Computed values

NbNi$_5$ (F$\bar{4}$3m, No. 216), at a pressure of 4 GPa
functional: GGA-PBEsol
theoretical energy band gap: 0.00 eV

CoNi5 (P-62m)
functional: HSE03
theoretical energy band gap: 0.00 eV

Sn$_2$Ge$_2$SSe$_3$ (Pm, No. 6), biaxially strained by +3% in the (001) plane, cell otherwise fixed
functional: r2SCANh+SOC
theoretical energy band gap: 1.60 eV

rhombohedral TlAgNa2Cl6 (R3)
functional: r2SCAN+SOC
theoretical energy band gap: 1.16 eV

YGeBi (Cmcm)
functional: HSE
theoretical energy band gap: 0.00 eV

YScO4 (Cm)
functional: HSE
theoretical energy band gap: 5.37 eV

HfIr$_3$ (Pm$\bar{3}$m, No. 221)
functional: HSE12s
theoretical energy band gap: 0.00 eV

half-Heusler MgPtSb (F$\bar{4}$3m, No. 216)
functional: GGA-PBEsol
theoretical energy band gap: 0.00 eV

Ga$_4$NP$_2$Sb (P3m1, No. 156), under uniaxial strain of -2% in the [1$\bar{1}$00] direction
functional: r²SCAN
theoretical energy band gap: 0.00 eV

Pt$_2$NiSi$_6$ (P$\bar{3}$m1, No. 164)
functional: HSE
theoretical energy band gap: 0.00 eV

Ba$_6$NaCd$_2$In$_3$ (Immm, No. 71)
functional: HISS+SOC
theoretical energy band gap: 0.00 eV

PdSiS3 (C2/m), -0.75% uniaxial strain along [010]
functional: HSE
theoretical energy band gap: 2.29 eV

Pb$_2$Si (P3m1, No. 156)
functional: MS0
theoretical energy band gap: 0.00 eV

YLuO$_3$ (Pnma, No. 62)
functional: WC
theoretical energy band gap: 4.20 eV

wolframite indium orthoniobate
functional: r2SCAN0
theoretical energy band gap: 5.92 eV

GaAl$_5$P$_5$Sb (P3m1, No. 156), at the lattice parameters of GaAl$_5$As$_5$Sb
functional: r²SCAN
theoretical energy band gap: 0.28 eV